First-principles data

α-cristobalite SiO2(101) with 4.9 single silanols per nm², reaction O-H* + MoCl5 → O-MoCl4* + HCl, 1.63 nm² cell, gas at 10 Pa
functional: transition-state theory on HSE06-D3(BJ)//r2SCAN+rVV10
remark: r2SCAN+rVV10 missed its lab check on sticking probabilities; a higher saddle may lie on the way; includes a surface proton's move
log10 of the net rate per site in s⁻¹ at 150 °C, for this reaction in the absence of competing ones: 4.2
log10 of the net rate per site in s⁻¹ at 250 °C, for this reaction in the absence of competing ones: 4.1
log10 of the net rate per site in s⁻¹ at 350 °C, for this reaction in the absence of competing ones: 4.1
log10 of the net rate per site in s⁻¹ at 450 °C, for this reaction in the absence of competing ones: 4.1

amorphous Si3N4, surface groups: 4.3 NH2/nm² + 4.3 NH/nm², reaction RuO4 → RuO4* (in which the surface's Si-N bond parts) at a full inhibitor layer of butylamine (bound by BuNH2 → C4H11N*; 1.7 per nm²), less one molecule per cell,, 1.16 nm² surface unit cell, gas-phase pressure of 10 Pa
functional: transition-state theory on HSE06-D3(BJ)//r2SCAN+rVV10
remark: not checked against measurements; a lower path may exist; from a constrained structure, not a true saddle; its edge-sharing tetrahedra may be unusually reactive; one patch of a glass that a learned potential made; other bonds change too; the adsorbed precursor is ionized, so this holds only at about one per cell; the slab has a lower form; with estimated vibrations
log10 of the net rate per site in s⁻¹ at 150 °C, for this reaction in the absence of competing ones: -11.8
log10 of the net rate per site in s⁻¹ at 250 °C, for this reaction in the absence of competing ones: -9.4
log10 of the net rate per site in s⁻¹ at 350 °C, for this reaction in the absence of competing ones: -7.7

amorphous Al2O3 with 7.2×10¹⁴ OH/cm², reaction [C6H5N]H* + Ru(EtCp)2 → [C6H5N]Ru(EtCp)* + EtCpH (Ru(EtCp)2 = bis(ethylcyclopentadienyl)ruthenium) at a full inhibitor layer of aniline (bound by aniline + OH* → C6H6N* + H2O; 4.5 per nm²), less one molecule per cell,, 1.11 nm² surface unit cell, gas-phase pressure of 10 Pa
functional: transition-state theory on r2SCAN+rVV10
remark: not checked against measurements; a higher saddle may lie on the way; crowded by its periodic images; one patch of a glass that a learned potential made; the slab has a lower form; with estimated vibrations
log10 of the net rate per site in s⁻¹ at 150 °C, for this reaction in the absence of competing ones: -40.5
log10 of the net rate per site in s⁻¹ at 250 °C, for this reaction in the absence of competing ones: -33.2
log10 of the net rate per site in s⁻¹ at 350 °C, for this reaction in the absence of competing ones: -28.3

bare ruthenium(0001), reaction RuO4 → RuO3* + O* at a full inhibitor layer of bis(dimethylamino)dimethylsilane (bound by SiMe2(NMe2)2 → SiC6H17N2* + ½ H2; 1.9 per nm²), less one molecule per cell,, 1.57 nm² surface unit cell, gas-phase pressure of 10 Pa
functional: transition-state theory on optB88-vdW//r2SCAN+rVV10
remark: not checked against measurements; an unconfirmed saddle; its electronic state is in doubt; with estimated vibrations
log10 of the net rate per site in s⁻¹ at 150 °C, for this reaction in the absence of competing ones: 4.3
log10 of the net rate per site in s⁻¹ at 250 °C, for this reaction in the absence of competing ones: 4.3
log10 of the net rate per site in s⁻¹ at 350 °C, for this reaction in the absence of competing ones: 4.2